CuHf (#129); optB86b-vdW; Hf-d PDOS at EF: 0.74 per eV per Hf atom